According to r²SCAN with semicore states, an In atom (bonded to 5 O at 2.07 to 2.15 Å) in amorphous In-Zn oxide (In:Zn = 5:1) (defect-free, quenched sample 3) (remark: such values missed their lab check, which had only other elements; a learned potential made the glass) has a ¹¹⁵In C_Q of 212 MHz.
At the HSE06 on r²SCAN geometries level, an In atom (bonded to 5 O; 2.54 Å from the defect) at an O vacancy (charge +2; the missing O was bonded to 1 In, 1 Ga and 1 Zn; nearest metals Ga at 2.2 Å, In at 2.5 Å, Zn at 2.6 Å, In at 3.1 Å and Ga at 3.5 Å) in amorphous indium gallium zinc oxide with an atomic ratio of In:Ga:Zn = 3:2:1 (remark: such values missed their lab check, which had only other elements; a learned potential made the glass) shows a ¹¹⁵In C_Q of -288 MHz.
According to LAK on r²SCAN geometries, an In atom (with a share of the trapped electrons; neighbours O at 2.12, 2.16, 2.24 and 2.26 Å; nearest metal In at 2.92 Å; 2.81 Å from the defect) at interstitial H (charge -1; as a hydroxyl; nearest metals Zn at 2.5 Å, Zn at 2.6 Å, Zn at 2.6 Å, In at 2.7 Å and In at 2.8 Å) in amorphous indium zinc oxide with an atomic In:Zn ratio of 2:1 (remark: such values missed their lab check, which had only other elements; a learned potential made the glass; it may ionize in a larger cell; metals trap two of the electrons, and in HSE06 such forms are almost never as stable as charge +1; the sign means little, as η is near 1) has a ¹¹⁵In C_Q of -229 MHz and an asymmetry parameter of the nuclear quadrupole interaction of 0.82.
According to LAK on r²SCAN geometries, an In atom (bonded to 6 O; 3.39 Å from the defect) at an O vacancy (charge +2; the missing O was bonded to 3 In; nearest metals In at 2.3 Å, In at 2.6 Å, Ga at 2.9 Å, In at 3.3 Å and Ga at 3.4 Å) in amorphous In-Ga oxide (In:Ga = 2:1) (remark: such values missed their lab check, which had only other elements; a learned potential made the glass) has a ¹¹⁵In C_Q of -337 MHz.